Computed values

crystal	space group	case	lab value	functional	remark	result
antimony tritelluride (Sb2Te3)	Pnma	-	-	r²SCAN+D3(BJ)	-	calculated Eg^dir 0.620 eV
MnFe6(100) surface	C2/m	slab thickness = 10.1 Å	-	PBE	doubtful	mean nearest-neighbour (NN) spacing 2.427 Å; slab thickness d between the centres of the outermost atoms 9.305 Å; smallest interatomic separation 2.379 Å
ordered Sb2Se1.5Te1.5	C2/m	two-dimensional (2D) nanosheet, 2-layer	-	PBE	-	E_vac − E_CBM 4.39 eV
Re2MoO9	Cmmm	-	-	PBE	-	mean density of states in a window of roughly ±0.4 eV centred on EF 0.300 states/eV per atom
BVS4	I-4	(100) surface, 5.1 Å film	-	HSE06	-	calculated Eg^dir 1.596 eV
zinc-blende indium(III) antimonide	F-43m	-	formation enthalpy = -30.5 kJ/mol, or -0.158 eV/atom (298.15 K)	PET-OMAD-S (machine-learned potential)	-	heat of formation -0.08 eV/atom
orthorhombic PtSi	Pnma	Ag substituting for Pt, 6.25% Ag	-	PBE	-	mean density of states in a window of roughly ±0.4 eV centred on EF 0.270 states/eV per atom
Si2CGe	Pmn21	-	-	GFN1-xTB (tight binding)	-	mean density of states in a window of roughly ±0.4 eV centred on EF 0.151 states/eV per atom
InAl2As3	I-4m2	-	-	PBEsol	doubtful	mean high-frequency relative permittivity 11.10; direction-averaged n(0) 3.332
IrNi2Au(110) surface	Pmmm	slab thickness = 6.5 Å	-	PBE	-	mean density of states in a window of roughly ±0.2 eV centred on EF 1.535 states/eV per atom; electron spin polarization in an energy window around EF -22.61 %; highest spin moment of any atom 0.719 μ_B
2H-aluminium phosphide(10-10) surface	-	slab thickness = 6.7 Å	-	AM05	-	ionization potential (IP) 5.69 eV
TaMoN2	P-6	niobium substituting for tantalum (Nb_{Ta}) (6-fold site), 16.7% Nb-doped	-	r2SCAN	-	mean density of states in a window of roughly ±0.4 eV centred on EF 0.498 states/eV per atom